Simulation summary

At the r2SCAN+rVV10 level, the reaction Zn-O + H2 → Zn-H + H-O of one molecule with one Zn-O bond in amorphous Zn2SiO4 network (at one 3.36 Å bond picked for a low transition state, with the attacked Zn bonded to 3 O, and the leaving O to 1 Si and 2 Zn at angles of 65°, 113° and 139° to the bond, with the molecule beside it, before it reacts) (remark: a learned potential made the glass; other bonds change too) shows a Bader charge on the attacked Zn atom of 1.32 e, a Bader charge of the leaving oxygen of -1.47 e, an AIM charge on the attacking hydrogen atom from the reactant molecule of -0.06 e and a Bader charge q(H) of the transferred atom of 0.08 e.